Simulation summary

Crystal	Symmetry	Case	Method	Remark	Result
VFe2Pt2	C2/m	-2% uniaxial strain along [010]	r2SCAN meta-GGA	doubtful	near-Fermi-level density of states (DOS, window half-width ≈ 0.2 eV) 0.685 states/eV per atom; spin polarization ratio near the Fermi energy -22.62 %; maximum local spin moment 2.996 Bohr magnetons
tetragonal Cr$_8$Al	I4/mmm, #139	uniaxial strain ε = +0.5% along [001]	r2SCAN meta-GGA	-	near-Fermi-level density of states (DOS, window half-width ≈ 0.2 eV) 0.699 states/eV per atom; energy difference ΔE with respect to the unstrained lattice 0.426 meV atom⁻¹; σ$_{uniaxial}$ (tensile > 0) 2.163 GPa
Ti2InSi	P4/mmm	on the lattice of Ti2InGa	HSE06 hybrid DFT	-	near-Fermi-level density of states (DOS, window half-width ≈ 0.2 eV) 0.294 states/eV per atom; ⟨v$_F$⟩ 5.791 10⁵ m/s
hexagonal Nb$_3$MoN$_4$	P$\bar{6}$m2, #187	(0001) plane strained biaxially by +1.5%, remaining dimensions unchanged	DFT-LDA	-	near-Fermi-level density of states (DOS, window half-width ≈ 0.2 eV) 0.296 states/eV per atom
trigonal BaYCu$_2$Ga$_2$	P$\bar{3}$m1, #164	-	GGA-PBEsol	-	near-Fermi-level density of states (DOS, window half-width ≈ 0.2 eV) 0.718 states/eV per atom
orthorhombic WReTe$_4$	Cmm2, #35	-	r2SCAN+rVV10	-	near-Fermi-level density of states (DOS, window half-width ≈ 0.2 eV) 0.336 states/eV per atom
rhombohedral BaLa$_2$Ir	R$\bar{3}$m, #166	(0001) plane strained biaxially by +1%, remaining dimensions unchanged	AM05	-	near-Fermi-level density of states (DOS, window half-width ≈ 0.2 eV) 0.902 states/eV per atom; ⟨v$_F$⟩ 2.907 10⁵ m/s
trigonal Fe$_2$Co$_5$Ni$_3$	P3m1, #156	same cell size and shape as Ru$_2$Co$_5$Ni$_3$	BEEF-vdW	-	near-Fermi-level density of states (DOS, window half-width ≈ 0.2 eV) 1.045 states/eV per atom; spin polarization ratio near the Fermi energy -71.48 %; maximum local spin moment 2.623 Bohr magnetons